Simulation summary

α-cristobalite SiO2(101) surface with 4.9 single silanol groups per nm², W atom (in C5O5W; bonded to 5 C, and to O of the surface) of the adsorbed product of the step W(CO)6 → W(CO)5* + CO, coverage = 0.61/nm2
functional: PBEsol ΔSCF on r²SCAN+rVV10 geometries
remark: its lab check passed, but had no case like this; its calibration, in a metal, may not carry over; the product may have lower forms; less sure for a transition metal in a compound
BE(W 4f7/2) relative to E_vac of the surface prior to adsorption (single-line experimental calibration): 37.09 eV

hydroxylated monoclinic HfO2(-111), with 2.3 terminal OH and 2.3 bridging OH per nm², W atom (in Cl5W; bonded to 5 Cl, and to O of the surface) of reacted WCl6 (split into Cl5W (on Hf and O) and Cl (on Hf)), coverage 0.76 per nm²
functional: r²SCAN ΔSCF on r²SCAN+rVV10 geometries
remark: its lab check passed, but had no case like this; its calibration, in a metal, may not carry over; other products may be lower; less sure, as electrons probably drifted into a level that the hole pulls down; functionals disagree widely; less sure for a transition metal in a compound
BE(W 4f7/2) relative to E_vac of the surface prior to adsorption (single-line experimental calibration): 41.03 eV

clean W(110), surface W atom (bonded to 10 W, and to 2 F of the adsorbate; 0.1 Å above the adsorbate-free surface's top heavy atom; one of 2 alike) beside reacted SF4 (split into S (on W) and 4 × F (on W)), coverage = 0.88/nm2
functional: PBEsol ΔSCF on r²SCAN+rVV10 geometries
remark: its lab check passed, but had no case like this; other products may be lower
binding energy of the W 4f7/2 photoemission line (zero at the Fermi level, calibrated using one measured line): 31.53 eV
tungsten 4f7/2 core-electron binding energy shift (ΔCEBE) from the same level in the substrate: 0.13 eV

bare Pt(111), W atom (in C5O5W; bonded to 5 C, and to 2 Pt of the surface) of the adsorbed product of the step W(CO)6 → W(CO)5* + CO*, coverage 0.94 per nm²
functional: RPBE ΔSCF on r²SCAN+rVV10 geometries
remark: its lab check passed, but had no case like this; the program warned about the relaxation's electronic state; its calibration, in a metal, may not carry over; the product may have lower forms; less sure for a transition metal in a compound
binding energy of the W 4f7/2 photoemission line (zero at the Fermi level, calibrated using one measured line): 31.11 eV